Within r²SCAN, an In atom (bonded to 5 O; to 6 O without the defect; 2.38 Å from the defect) at an O vacancy holding two H (charge +2; as one H on metal and a hydroxyl; the missing O was bonded to 3 In and 1 Ga; nearest metals Ga at 2.0 Å, In at 2.1 Å, In at 2.2 Å, In at 2.4 Å and In at 3.6 Å) in amorphous ternary oxide containing indium and gallium in a mole ratio of 3 to 1 (remark: not checked against measurements; a learned potential made the glass; without the cell's charged background, about 0.2 eV higher per unit of positive charge; with the core hole its sign may differ) is found to have an initial-state In 1s binding energy relative to the average for indium in the defect-free film of 0.21 eV and an initial-state In 1s core-level shift (CLS) from the same atom's binding energy in the pristine structure of 0.24 eV.

Within ωB97M-V/C-PCM//B3LYP-D4 with no outer waters, the reaction [TiO(OH)4]²⁻ + C6H5NO2 ⇌ [TiO(C6H4NO2)(OH)3]²⁻ + H2O in aqueous solution (ligand, in any protonation state: picolinate) (remark: not checked against measurements, and ωB97M-V/SMD's mean absolute error on binding constants is 9.3 log units) is found to have a log10 equilibrium constant (25 °C) of 11.7.

Ge on Si's site next to vanadium (V, which isn't a vacancy) on Si's site in 4H-SiC in P63mc (4H polytype, charge 0, spin 1/2, on the hexagonal site of Si and the quasi-cubic site of Si, about Cs symmetry, nucleus: C with 2 Si at 1.86 Å, 1 Ge at 1.96 Å and 1 V at 1.98 Å, 1.98 Å from the atom with the most spin) was studied in HSE, where its A_iso(¹³C) equals -21.5 MHz, its ¹³C anisotropic hyperfine parameter b (A∥ = a + 2b) equals -1.00 MHz, its net unpaired spin inside the atomic Voronoi polyhedron equals -0.013 electrons, its site-projected net spin of s character (PAW sphere) equals -0.003 electrons and its N_p↑ − N_p↓ in the atom's PAW sphere equals -0.017 electrons.

cubic rocksalt (B1) AlN with lithium and titanium substituting 2.08% and 4.17% of the cations, respectively (cell and ions relaxed to zero stress, single Al45Ti2LiN48 SQS cell) was studied in r2SCAN+rVV10, where its N effective coordination number equals 6.0 and its mean bond length of nitrogen atoms equals 2.022 Å.

Ni(dmap)2 adsorbed on Al-terminated NiAl(100) (dmap: 1-dimethylamino-2-propoxide) was studied in RPBE//rev-vdW-DF2 (remark: the same calculation in rev-vdW-DF2 missed its lab check on binding energies; a bond is so stretched that an adsorbate may be little more than its pieces), where its free energy of adsorption with harmonic vibrational contributions at 200 °C and 10 Pa equals -2.10 eV, its free energy of adsorption with harmonic vibrational contributions at 300 °C and 10 Pa equals -1.80 eV and its free energy of adsorption with harmonic vibrational contributions at 400 °C and 10 Pa equals -1.51 eV.

Au_{Sn} in tetragonal rutile tin dioxide (charge -1, spin 1, about D2h symmetry, nucleus: Sn with 6 O at 2.02 to 2.08 Å, 3.2 Å from the atom with the most spin, mean of 2 alike) was studied in HSE (remark: the ground state is unsure; the isotropic part lacks core polarization), where its ¹¹⁹Sn isotropic hyperfine parameter equals 80.5 MHz and its anisotropic part (A∥ − a)/2 of the ¹¹⁹Sn hyperfine interaction equals -3.70 MHz.

Within LC-ωPBE-D3(BJ)/SMD//B3LYP-D4, the H3PO4-assisted aqueous-phase reaction GeH(GeH3)2-GeH3 + H2O (Ge–Ge cleavage, Ge cluster model) (reactants plus 3 explicit H2O, etchant conc. 1 M, direct non-adduct route) (remark: this method missed its lab check; the change with temperature is unreliable; rough, as its top isn't a saddle; ωB97M-V's barriers for Ge and SiGe are far above those from measured etch rates) is found to have a per-bond log10 TST rate (rate in s⁻¹) for 1 M etchant at T = 80 °C of -17.9 and a per-bond log10 TST rate (rate in s⁻¹) for 1 M etchant at T = 160 °C of -13.8.

Within RPBE//rev-vdW-DF2, the bond-breaking step that turns adsorbed COOH into adsorbed CO2 plus hydrogen adatom on Al/Ru-terminated RuAl(110) (remark: not checked against measurements) is found to have a reaction energy at infinite separation of the adsorbed species of -0.15 eV.

Within optB86b-vdW on r2SCAN geometries, In_{i} in iridium monosilicide in No. 62 (remark: not checked against measurements; it pushes an atom of Ir off its site) is found to have a dissolution energy of In, referenced to bulk In of 2.74 eV.

An O atom (neighbours Ga at 1.82 Å (which has 4 O), Ga at 1.84 Å (4 O), Zn at 1.97 Å (4 O)) in amorphous In-Ga-Zn-O (In:Ga:Zn = 1:3:6) (melt-quench model no. 6, without defects, 1 eV smearing, energy calibration from the experimental ZnO peak position) was studied in r2SCAN with half a core hole (remark: such values missed their lab check; a learned potential made the glass), where its X-ray absorption onset E_onset at the O K edge (0.25 Mb criterion) equals 532.92 eV, its normalized first moment of the O K-edge XAS spectrum over 528–548 eV equals 539.15 eV, its position of the 1st of 2 absorption peaks at the O K edge equals 538.5 eV and its energy of the 2nd of 2 peaks in the O K-edge XANES equals 543.8 eV.

The etch step (*O)2SiF2 + HCl(g) → (*O)SiClF2 + *OH (HCl breaking the Si-O back bond; once the site has reacted with 1 HF) on amorphous SiO2 with a surface concentration of 1.4 free –OH sites/nm² (Si site, starting coordination 2 F (1.58, 1.58 Å) + 2 O (1.59, 1.61 Å), rupture of the 1.59 Å bond, lateral cell area 1.45 nm²) was studied in rev-vdW-DF2//r2SCAN+rVV10 (remark: r2SCAN+rVV10 missed its lab check on barriers; one patch of a glass that a learned potential made; one site of one small amorphous model; the surface is metastable, as it has a lower form), where its activation barrier relative to the adsorbed reactants equals 1.26 eV, its E(TS) − E(separated reactants) equals 0.90 eV, its reverse barrier equals 0.69 eV and its overall energy barrier (largest rise from any state to a later one) equals 1.26 eV.

Within HSE, Mn on Mg's site in MgO in Fm-3m (charge +1, spin 2, about D4h symmetry, nucleus: Mg with 6 O at 2.07 to 2.12 Å, 2.99 Å from the atom with the most spin, mean of 4 alike) (remark: the isotropic part lacks core polarization) is found to have a ²⁵Mg Fermi contact term a_iso of -0.32 MHz and a ²⁵Mg axial hyperfine parameter b (A∥ = a + 2b) of -0.18 MHz.

Within PBEsol on r2SCAN geometries, Ga on C's site in Ta2C in P-3m1 (rich limits set by the pure elements or spontaneous vacancies, ignoring other compounds) (remark: not checked against measurements) is found to have a dissolution energy of Ga from bulk Ga (Ta-rich) of 3.58 eV and a dissolution energy of Ga from bulk Ga (C-rich) of 5.58 eV.

Within rev-vdW-DF2, the NiSi(010) surface step CH3N(CH3)CH2C(CH2)O(ad) → CH3N(CH3)CHC(CH2)O(ad) + H(ad) (Ni/Si-terminated, cell edges b < a < c) (remark: this method missed its lab check) is found to have a forward barrier E_a,fwd, referenced to the adsorbed reactant of 0.68 eV.

Within HSE06 on r2SCAN+rVV10 geometries, an α-In2Se3-type In2SSe2 monolayer ordered Se-In-S-In-Se upward (geometry optimized from a polar guess, CN 4 metal at the bottom and CN 6 metal at the top) (remark: not checked against measurements) is found to have a Γ-point valence band edge referenced to the upper vacuum level of -7.000 eV and a Γ-valley conduction band edge E_c relative to the vacuum level on the upper side of -5.358 eV.

Within r²SCAN, a Zn atom (bonded to 4 O; 2.35 Å from the defect) at an O vacancy with one H 3.1 Å away (charge -1; as H on metal; the missing O was bonded to 1 In, 1 Ga and 2 Zn; the metals nearest to the vacant site are In at 1.7 Å, In at 2.1 Å, Zn at 2.2 Å, Ga at 2.7 Å and Zn at 3.2 Å) in amorphous In-Ga-Zn-O (In:Ga:Zn = 1:1:2) (remark: not checked against measurements; a learned potential made the glass; metals trap two of the electrons, and in HSE06 such forms are almost never as stable as charge +1; includes a lasting rearrangement of the glass; without the cell's charged background, about 0.2 eV higher per unit of positive charge; with the core hole its sign may differ) is found to have an initial-state Zn 1s binding energy relative to the average for zinc in the defect-free film of 0.09 eV and an initial-state Zn 1s core-level shift (CLS) from the same atom's binding energy in the pristine structure of 0.29 eV.

Hf on Al's site next to Li on Al's site in wurtzite AlN in P63mc (in its lowest form at each charge) was studied in r²SCAN (remark: not checked against measurements), where its relaxation volume ΔV_rel of the -1 charge state, Fermi energy at the valence band edge equals 9.6 Å3, its Ω_rel for q = -1 with E_F at the conduction-band minimum equals 2.8 Å3, its linear strain dependence of the formation energy under in-plane biaxial tension on (001), defect charge -1, Fermi level pinned at the valence band edge equals -428 meV/%, its strain derivative of the defect formation energy for uniaxial stress along [100] (tensile strain positive), charge state -1, E_F at the VBM, minimum over defect orientations equals -165 meV/% and its strain coefficient of the formation energy (tension positive) for uniaxial loading along [100] with free lateral relaxation, most positive over orientations, charge -1, Fermi level at E_V equals -147 meV/%.

Within r2SCAN+rVV10, dangling bond on a germanium atom with two Ge and one O nearest neighbors, in the vicinity of the GeO2/Ge(001) interface (0.9 Å into the Ge from interface 1, total charge 0, reaction: Ge-H + NH3 → Ge-NH2 + H2) (remark: one path at one site in one model; the bonds that change differ from those named; an end point may not be fully relaxed; may include a change elsewhere in the stack; not checked against measurements) is found to have an E_final − [E(isolated neutral passivated site) + E(NH3, gas)] of -0.35 eV.

aqueous-phase [Mn(C2H3O2)(H2O)5]2+ (octahedral, quintet, ligand bound by 1 carboxyl O; ligand, in any protonation state: acetate) was studied in ωB97M-V/SMD//B3LYP-D4 with no outer waters, where its Mn–O(carboxyl) Wiberg bond index equals 0.57, its WBI_min(Mn–OH2) equals 0.17 and its max Wiberg BO for Mn–aqua bonds equals 0.37.

an O vacancy near the interface of Al2O3 on Si(001) (5.3 Å into the amorphous Al2O3 from interface 2, the lower (001) face of Si against Al2O3, at a site bonded to 3 Al) was studied in HSE (remark: one site in one model), where its total spin magnetic moment (q = +2) equals 0.00 μ_B and its minimum aluminum–aluminum separation across the vacancy in the +2 charge state equals 3.42 Å.

An O atom (neighbours Zn at 2.03 Å (which has 4 O), Zn at 2.08 Å (4 O), In at 2.09 Å (5 O), In at 2.17 Å (5 O); 3.36 Å from the defect) at an O vacancy (charge +2; the missing O was bonded to 3 In; nearest metals In at 2.0 Å, In at 2.3 Å, Zn at 3.3 Å, In at 3.3 Å and In at 3.6 Å) in amorphous ternary oxide containing indium and zinc in a mole ratio of 2 to 1 (spectrum broadened by 1 eV, photon energies calibrated using the experimental ZnO peak) was studied in r2SCAN with a full core hole (remark: such values missed their lab check; a learned potential made the glass; the structure isn't a minimum in HSE06; includes a lasting rearrangement of the glass), where its X-ray absorption onset E_onset at the O K edge (0.25 Mb criterion) equals 531.33 eV, its normalized first moment of the O K-edge XAS spectrum over 528–548 eV equals 538.44 eV, its position of the 1st of 5 absorption peaks at the O K edge equals 533.2 eV, its energy of the 2nd of 5 peaks in the O K-edge XANES equals 536.5 eV, its O K-edge photoabsorption peak location (no. 3 of 5) equals 538.4 eV and its X-ray absorption peak energy E_p (O K edge, 4th of 5 peaks) equals 542.9 eV.

interstitial H in amorphous In-Ga-Sn-Zn oxide (In:Ga:Sn:Zn = 2:1:1:2) (mean for O sites in Ga1Zn3 coordination) was studied in r²SCAN (remark: a learned potential made the glass; not checked against measurements), where its relative site energy versus the average O site (q = +1) equals 0.16 eV.

the gas-phase addition Mo((CH3)3CN)2Cl2 + SiH2Cl2 → Mo(SiH2ClNC(CH3)3)((CH3)3CN)Cl3 was studied in ωB97X-D3(BJ), where its Hirshfeld atomic charge on molybdenum in reactant 1 equals 0.70 e, its length of the silicon–chlorine bond that reacts in the second reactant equals 2.04 Å, its Mayer bond order of the second reactant's reacting silicon–chlorine bond equals 1.18 and its Hirshfeld charge on Si in the second reactant equals 0.35 e.

Within r²SCAN, an O atom (bonded to 1 In and 3 Zn; 3.10 Å from the defect) at interstitial H (charge +1; as a hydroxyl; nearest metals Zn at 2.3 Å, Zn at 2.4 Å, Zn at 2.5 Å, Zn at 2.8 Å and In at 3.3 Å) in amorphous ternary oxide containing indium and zinc in a mole ratio of 1 to 3 (remark: not checked against measurements; a learned potential made the glass; includes a lasting rearrangement of the glass; without the cell's charged background, about 0.2 eV higher per unit of positive charge; with the core hole its sign may differ) is found to have an initial-state O 1s binding energy relative to the average for oxygen in the defect-free film of 0.15 eV and an initial-state O 1s core-level shift (CLS) from the same atom's binding energy in the pristine structure of 0.17 eV.

the fourth transition state in the aqueous cleavage of the Ge-N bond of GeF3-NH2 (a cluster model of the oxidised surface of a nitride of Ge) by HF with H3O⁺ (3 further explicit waters, etchant at 1 mol/L, its parts already together, associative path; at this point: Ge-N breaks and H transfer) was studied in ωB97M-V/SMD//B3LYP-D4, where its Ge(central)–N(leaving) Wiberg index equals 0.14, its IAO partial charge of the central Ge equals 1.91 e and its net atomic charge of the leaving N from IAO population analysis equals -0.83 e.

the reaction Cu(dmap)* + H* → Cu* + Hdmap* on Al/Cu-terminated η2-CuAl(001) (axes b < c < a) (Hdmap: 1-dimethylamino-2-propanol, dmap: 1-dimethylamino-2-propoxide) was studied in rev-vdW-DF2 (remark: this method puts whole depositions too far uphill), where its reaction energy at infinite separation of the adsorbed species equals 1.10 eV.

the vapor-phase ligand metathesis of RuHCl3 with SiH4 giving RuH2Cl2 and SiH3Cl was studied in r2SCAN-D4//ωB97X-D3(BJ) (remark: not checked against measurements; a ground state's spin is unsure), where its enthalpy change from reactants to products at 298 K equals -79.2 kJ mol⁻¹.

a single Mo adatom at an A step (with a square microfacet) of fcc Co(111) was studied in transition-state theory on RPBE (remark: the same calculation in r2SCAN+rVV10 missed its lab check on barriers; the adatom is metastable, as it's lower once it enters or rearranges the surface; functionals disagree on its spin; the prefactor is assumed, and may be tenfold off; only a scale, as the barrier is under 3 kT), where its step-down rate per path via exchange with a step-edge atom at 400 °C equals 1.8e+11 s⁻¹.

Within DD-r2SCAN + one-dimensional multiphonon theory with HSE06 coupling, a V_{O}-H_{i} pair in ordered Hf0.5Zr0.5O2 in No. 7 (O position, neighbour shell 1 Hf + 2 Zr averaging 2.11 Å, spin moment 0 μB at q = +1, 1 μB at q = 0) (remark: one charge is never the lowest (negative U); from an extrapolated curve; near or past the s-wave limit, so it only shows fast capture; such values missed their lab check badly, and real capture can be far faster) is found to have a direct non-radiative multiphonon capture cross-section for electrons at room temperature, defect initially in charge state +1 of 2.1e-13 cm².

Mo_{In} in zinc blende indium phosphide in No. 216 (lowest-energy configuration for each charge state) was studied in DD-r2SCAN, where its isotropic elastic dipole in charge state +1 with the Fermi level at the VBM (positive for lattice expansion) equals -3.1 eV.

Within r²SCAN, interstitial Be in amorphous Ru50Ti50 (largest interstitial voids as initial sites, relaxed, arithmetic mean over sites) (remark: a learned potential made the glass) is found to have a magnetic moment on Be at its relaxed site of 0 μ_B and a relaxed NN distance around Be of 2.23 Å.

A Zn atom (bonded to 4 O; 3.98 Å from the defect) (the lower in shift of 2 such) at an O vacancy (charge +2; the missing O was bonded to 3 In and 1 Zn; nearest metals In at 2.2 Å, Zn at 2.4 Å, In at 2.4 Å, In at 2.5 Å and Zn at 2.8 Å) in amorphous In-Ga-Zn oxide (In:Ga:Zn = 2:1:3) was studied in r²SCAN (remark: not checked against measurements; a learned potential made the glass; without the cell's charged background, about 0.2 eV higher per unit of positive charge; with the core hole its sign may differ), where its initial-state Zn 1s binding energy relative to the average for zinc in the defect-free film equals 0.13 eV and its initial-state Zn 1s core-level shift (CLS) from the same atom's binding energy in the pristine structure equals 0.23 eV.